Calculated properties

| Compound | System | Functional | Remark | Result |
|---|---|---|---|---|
| amorphous HfO2 with 6.7 OH per 100 Å² of surface | reaction C7H18NO3Si* + H* → C7H19NO3Si at a full inhibitor layer of (3-aminopropyl)triethoxysilane (bound by APTES + H* → SiC7H18NO2* + C2H6O; 1.7 per nm²), 1.19 nm² cell | transition-state theory on HSE06-D3(BJ)//r2SCAN+rVV10 | r2SCAN+rVV10 missed its lab check on layers' densities and losses; one patch of a glass that a learned potential made; the loss may only thin the layer; the reference surface relaxed to a lower form | common logarithm of the net per-site reaction rate in s⁻¹ at 150 °C, competition from other reactions ignored -25.3; common logarithm of the net per-site reaction rate in s⁻¹ at 250 °C, competition from other reactions ignored -16.1; common logarithm of the net per-site reaction rate in s⁻¹ at 350 °C, competition from other reactions ignored -9.9; common logarithm of the net per-site reaction rate in s⁻¹ at 450 °C, competition from other reactions ignored -5.4 |
| clean TiN(100) | reaction Mo(cht)(CO)3 → Mo(cht)(CO)2* + CO* (and then CO leaves to the gas; Mo(cht)(CO)3 = tricarbonyl(cycloheptatriene)molybdenum) at a full inhibitor layer of pyridine (bound by pyridine → C5H4N* + ½ H2; 4.5 per nm²), less one molecule per cell,, 1.78 nm² cell, gas at 10 Pa | transition-state theory on rev-vdW-DF2//r2SCAN+rVV10 | not checked against measurements; a spectator ligand has slipped on or left its metal; an unconfirmed saddle; its electronic state is in doubt; with estimated vibrations | common logarithm of the net per-site reaction rate in s⁻¹ at 150 °C, competition from other reactions ignored -20.8; common logarithm of the net per-site reaction rate in s⁻¹ at 250 °C, competition from other reactions ignored -17.5; common logarithm of the net per-site reaction rate in s⁻¹ at 350 °C, competition from other reactions ignored -15.1 |